First-principles data

At the MACE-MPA-0 (machine-learned potential) level, tetragonal Ni₄AgAuSn₂ in P4/mmm, #123 ((001) biaxial strain, ε = -0.75%) shows an E(ε) − E(0) of 0.223 meV atom⁻¹ and an average in-plane stress (tensile positive) of -0.316 GPa.

At the GGA-PBEsol level, GaAlN2 in P3m1 (-0.8% biaxial strain in the (0001) plane) shows a cell volume per atom of 10.8 Å^3/atom.

According to GGA-PBE, rhombohedral RuCoSi₄ in R3̄m, #166 (under an applied pressure of 10 GPa) has a near-Fermi-level density of states (DOS, window half-width ≈ 0.2 eV) of 0.299 states/eV per atom.

According to Stillinger-Weber (force field), orthorhombic CdZn₃S₂Te₂ in Cmm2, #35 has a cell volume per atom of 25.3 Å^3/atom.

According to SevenNet-l3i5 (machine-learned potential), rhombohedral Co₄Al₃Si in R3, #146 ((0001) biaxial strain, ε = +1.6%) has an E(ε) − E(0) of 5.431 meV atom⁻¹ and an average in-plane stress (tensile positive) of 4.460 GPa.

According to GGA-PBEsol, tetragonal Cs₄LiFeBr₈ in P4/mmm, #123 ((001) plane strained biaxially by +4.5%, remaining dimensions unchanged) has a net magnetization of 0.21 Bohr magnetons per atom.

At the GFN1-xTB (tight binding) level, trigonal Sn₅Si₃ in P3m1, #156 (under an applied pressure of 2 GPa) shows a cell volume per atom of 28.2 Å^3/atom.

At the GW (G₀W₀@PBEsol) level, wurtzite beryllium telluride ((0001) plane strained biaxially by -2.25%, remaining dimensions unchanged) (remark: doubtful: the step to a band edge, which was taken from another method's bands, may not hold here) shows a calculated VBM–CBM gap of 2.63 eV. Experimentally, unstrained BeTe (F-43m) has a band gap of 2.8 eV (indirect).

At the Stillinger-Weber (force field) level, 2H-zinc(II) sulfide (ε_[112̄0] = -1.2%, uniaxial) shows an E(ε) − E(0) of 0.618 meV atom⁻¹ and a longitudinal stress in uniaxial tension (+) or compression (−) of -0.857 GPa.

At the WC level, a sheet of NiO2 (+1.5% biaxial strain in its plane) (remark: without LO-TO splitting) shows a highest phonon wavenumber at q = 0 (without LO–TO splitting) of 643 cm^-1.

According to r²SCAN+D3(BJ), trigonal HfTiS₄ in P3̄m1, #164 has a lattice parameter along the a axis of 3.522 Å, a c of 11.54 Å, a volumetric mass density of 4.751 g cm⁻³, an average nearest-neighbor distance ⟨dNN⟩ of 2.479 Å, a shortest bond length from Hf to its first coordination sphere of 2.513 Å and a longest Hf–neighbour distance in the first coordination sphere of 2.513 Å.

At the SCAN level, orthorhombic MgZnO₂ in Pmmn, #59 (remark: doubtful: it includes the strain energy of another functional's geometry) shows a formation energy of -2.31 eV atom⁻¹.

At the vdW-DF-C09 level, orthorhombic MoNb₇N₈ in Pmmm, #47 shows a near-Fermi-level density of states (DOS, window half-width ≈ 0.4 eV) of 0.529 states/eV per atom.

According to GGA-PBEsol, PbHf3C3Sn in P3m1 (at 6 GPa) has a cell volume per atom of 17.7 Å^3/atom.

At the GGA-PBE level, 2H-copper indium oxide (shear strain of +2.4% between the [112̄0] and [0001] directions) shows an average nearest-neighbor distance ⟨dNN⟩ of 1.937 Å, a shortest bond length from In to its first coordination sphere of 2.211 Å and a longest In–neighbour distance in the first coordination sphere of 2.216 Å.

According to DFT-LDA, hexagonal KCo₂Zn₉ in P6/mmm, #191 has a near-Fermi-level density of states (DOS, window half-width ≈ 0.4 eV) of 0.532 states/eV per atom.